Crystal  Space group  Theory  Result
Ca2Pb  Pnma  PBE  crystallographic density D_x 4.81 g cm⁻³; energy relative to the most stable decomposition products -78 meV per atom; cohesive energy E_c 2.81 eV per atom; Fermi-level density of states 0.04 per eV per atom
Cs2NbVN4  F-43m  PBE  E_f -0.8 eV per atom